Computed values

[r²SCAN+rVV10] Sc2Te3 (Fddd), (103) surface, ending in Sc2Te3 over Sc2Te3: Δz of surface Sc (positive away from the slab center) = -0.19 angstrom
[r2SCAN] triclinic As₂O₈Pd₃ (P1̄), (111̄) facet, O-terminated, with O and As beneath: Δz of surface O (positive away from the slab center) = -0.12 angstrom
[r2SCAN] delafossite CuO₂Y (R3̄m), (011̄5) facet, terminated by half a layer of Cu, with YO₂ beneath: Δz of surface Cu (positive away from the slab center) = -1.02 angstrom
[r2SCAN] orthorhombic O₆PdPt₂Zn (Cmmm), (010) facet, terminated by half a layer of ZnPd, with 2 O beneath: Δz of surface Zn (positive away from the slab center) = -0.72 angstrom, Δz of surface Pd (positive away from the slab center) = -0.10 angstrom